Calculated properties

Compound  Symmetry  Functional  Remark  Result
Pd8Bi2P  Immm  DFT-r2SCAN  -  states at the Fermi level 0.37 per eV per atom
SiBr3  C2/m  r2SCAN+rVV10  -  nearest neighbours (Si–Br) 2.20 Å
Pd2GeO6  C2/m  r2SCAN+rVV10 shifted to the HSE06 gap  -  refractive index at long wavelengths 2.56; electronic permittivity 6.55; refractive index at 589 nm 2.73; birefringence at long wavelengths 0.580; birefringence at 589 nm 0.669; Abbe number 12
Pb2MnPaS5  Cmc2_1  DFT-r2SCAN  -  electrons per atom (filled shells, Pb 6s) 1.9; band centre from the valence band top (filled shells, Pb 6s) -8.45 eV; electrons per atom (filled shells, Pb 6p) 1.4; electrons per atom (filled shells, Mn 3d) 5.3; band centre from the valence band top (filled shells, Mn 3d) -3.75 eV; electrons per atom (filled shells, Pa 6d) 2.4
TiRuTe  F-43m  DFT-r2SCAN  -  distance to the next valence band 0.00 eV
LaCr4N4  I4/m  DFT-r2SCAN  -  interband ε2 (0.5 eV) 2.2; interband ε2 (0.75 eV) 10; interband ε2 (1 eV) 20; interband ε2 (1.25 eV) 24; interband ε2 (1.5 eV) 20; interband ε2 (2 eV) 16
MgAg3In  P21/c  DFT-r2SCAN  -  mean Bader charge (Mg) 1.55 e; mean Bader charge (Ag) -0.52 e; mean Bader charge (In) 0.02 e
W2CoRh5  Amm2  DFT-r2SCAN  metallic, and in good metals electrons carry most of the heat  bulk over shear modulus 2.07; longitudinal sound speed 5.84 km/s; transverse sound speed 3.17 km/s; mean sound speed 3.53 km/s; Debye temperature 439 K; minimum lattice thermal conductivity 1.2 W/(m K)